## Cu2O(SO4) (Pnnm)
DFT (r2SCAN) results
electron effective mass: 5.40 mₑ

## Al$_{2}$NiY$_{2}$ (Immm, no. 71)
DFT (r2SCAN) results
interband contribution to ε$_{2}$ at 0.5 eV: 45
interband contribution to ε$_{2}$ at 0.75 eV: 33
interband contribution to ε$_{2}$ at 1 eV: 35
interband contribution to ε$_{2}$ at 1.25 eV: 27
interband contribution to ε$_{2}$ at 1.5 eV: 20
interband contribution to ε$_{2}$ at 2 eV: 16

## Tl2MnSiS4 (C2/c)
r²SCAN+rVV10 results
number of 6s electrons per thallium atom in filled states: 1.9
centroid of the occupied Tl 6s PDOS (E$_{VBM}$ = 0): -4.31 eV
number of 6p electrons per thallium atom in filled states: 0.9
number of 3d electrons per manganese atom in filled states: 5.3
centroid of the occupied Mn 3d PDOS (E$_{VBM}$ = 0): -2.47 eV
number of 3p electrons per silicon atom in filled states: 2.2

## Cr$_{2}$F$_{12}$Li$_{3}$Na$_{3}$ garnet
r²SCAN+U results
distance to the convex hull: 0.0 meV/atom
volumetric mass density: 3.05 g cm⁻³
observed: density 2.99 g/cm³ (garnet, powder, experimental density, not X-ray)

## Fe$_{4}$NdSb$_{12}$ (Im$\bar{3}$, no. 204)
DFT (r2SCAN) results
largest local spin moment inside an atomic sphere, neglecting 4f moments: 1.24 μ_B
energy difference E$_{non}$-AM − E$_{AM}$ between the most stable non-altermagnetic and altermagnetic orders: -17 meV per magnetic atom

## B$_{2}$CaO$_{6}$Ti (R$\bar{3}$, no. 148)
DFT (r2SCAN) results
elastic constant C$_{15}$: -16.8 GPa

## C4H6CdClN3O3S (No. 2)
r²SCAN+rVV10 results
electric field gradient V$_{zz}$ at S: -1.54 ×10²¹ V/m²
S-site field-gradient asymmetry parameter: 0.99
size of the S NMR quadrupolar coupling C$_{Q}$: 2.58 MHz
highest S NQR frequency: 1.49 MHz
electric field gradient V$_{zz}$ at Cl: -6.28 ×10²¹ V/m²
Cl-site field-gradient asymmetry parameter: 0.47

## OSU (P4/nmm, no. 129)
DFT (r2SCAN) results
volumetric mass density: 9.52 g cm⁻³
observed: density 9.644 g/cm³ (tetragonal)